Computed values

Formula	Space group	Case	Functional	Remark	Result
hexagonal GdHgPb	P6$_3$/mmc, no. 194	-	PET-OMat-S (machine-learned potential)	-	bulk modulus B 48 GPa
ScAlO3	I4/mcm	-	GGA-PBE	-	E$_f$ -3.1 eV/atom
monoclinic SrMn$_2$F$_{10}$	Pc, no. 7	-	r²SCAN	-	net magnetic moment μ 0.5 μB per atom
Mn5S4Se	R3m	-	LAK	-	largest local spin magnetic moment μ$_{spin}$ 4.469 μB
tetragonal LaYCu$_2$Sb$_4$	P4mm, no. 99	+2.4% (110) biaxial strain	GGA-PBEsol	-	strain component in the direction normal to (110) -1.246 %
rhombohedral ordered Cs$_{0.5}$Na$_{0.5}$Cl	R-3m, no. 166	+3% (0001) biaxial strain, out-of-plane dimension fixed	GGA-PBE	-	lowest ω$_{opt}$(Γ) (< 0 if imaginary) 60.69 cm-1; relative permittivity ε$_r$ (electronic contribution, averaged over directions) 2.439
monoclinic MnI$_2$	C2/m, no. 12	uniaxial [010] strain of +2.4%	rev-vdW-DF2	doubtful	electron effective mass 1.47 m_e
BiGaTe3	-	sheet	rSCAN	-	calculated minimum direct band gap 0.339 eV
trigonal VSnS$_4$	P3m1, no. 156	-2.25% (0001) biaxial strain	DFT-LDA	-	largest local spin magnetic moment μ$_{spin}$ 1.068 μB
monoclinic SnSi$_2$O$_6$	C2, no. 5	-	GW (G0W0@PBE)	-	calculated energy band gap 5.9 eV
hexagonal TiWN$_2$	P-6, no. 174	-	MS2	-	density of states within about 0.4 eV of the Fermi energy 0.152 states/eV per atom
tetragonal LiScO$_2$	P4$_1$2$_1$2, no. 92	-	r²SCAN	without LO-TO splitting	highest-frequency Γ mode without LO–TO splitting 704 cm-1